Within r2SCAN, Ni$_{5}$Zr (space group P6$_{3}$mc) is found to have an rms Fermi velocity of 2.31 10⁵ m/s, a plasma frequency ω$_{p}$ along a of 2.57 eV, a plasma frequency along the b axis of 2.57 eV and a c-axis plasma frequency of 1.67 eV. Within r2SCAN+rVV10, AsGeO$_{6}$Tl(10-12) (space group P-31c) is found to have an ionization potential (semilocal DFT) of 8.34 eV and an EA (semi-local DFT) of 6.94 eV. Within r2SCAN+U, GdNaNi$_{12}$O$_{32}$Zn$_{6}$ (space group Cm) is found to have a modulus of rigidity of 52 GPa and an E-modulus of 141 GPa. Within HSE06, As$_{2}$HfO$_{8}$Sr (space group C2/m) is found to have a computed band gap of 5.87 eV. CsNb$_{2}$O$_{4}$ (space group Pmmn) was studied in r2SCAN, where its calculated density equals 5.62 g cm⁻³, its E$_{hull}$ (compound itself excluded from the hull) equals 16 meV/atom, its cohesive energy equals 6.13 eV atom⁻¹ and its DOS at E$_{F}$ equals 0.20 per eV per atom. Within r2SCAN, the (0001) surface of NaTa2N3 (space group P-3m1) is found to have a work function Φ of 2.49 eV. AcN$_{2}$(10-12) (space group P3$_{1}$21) was studied in r2SCAN (remark: on (10−12), nearest to Ac), where its r²SCAN barrier height E$_{b}$ for dissociative chemisorption of gaseous H$_{2}$ equals 0.55 eV. In$_{2}$Mg(110) (space group I4/mmm) was studied in r2SCAN+rVV10, where its E$_{surf}$ equals 0.65 J m⁻². Within r2SCAN, Bi$_{11}$InPd$_{6}$ (space group Cm) is found to have a ΔE$_{f}$ of -0.20 eV atom⁻¹. In$_{2}$PdPt(111) (space group Cmcm) was studied in r2SCAN, where its work function Φ equals 4.47 eV. Ag$_{4}$Ge$_{2}$HgS$_{7}$ (space group Cc) was studied in r2SCAN+rVV10, where its ΔE$_{f}$ equals -0.28 eV atom⁻¹. O$_{8}$Pb$_{5}$ (space group C2/m) was studied in HSE06, where its volume per atom equals 17.1 Å³ per atom. Within r2SCAN+rVV10, As$_{3}$B$_{4}$P (space group Pmn2$_{1}$) is found to have a bulk modulus K of 151 GPa. Within r2SCANh, Ag$_{8}$CuGa$_{7}$Mg$_{15}$S$_{32}$Ti (space group P1) is found to have a ΔE$_{f}$ of -1.16 eV atom⁻¹. Within r2SCAN, Au$_{5}$Cu$_{2}$Ni(113) (space group P4/mmm) (spin polarization neglected) is found to have an E$_{surf}$ of 1.18 J m⁻². Within r2SCAN, O$_{6}$RuTi$_{2}$ (space group P4$_{2}$/mnm) is found to have a calculated density of 5.13 g cm⁻³, an E$_{hull}$ (compound itself excluded from the hull) of 58 meV/atom and a cohesive energy of 6.19 eV atom⁻¹.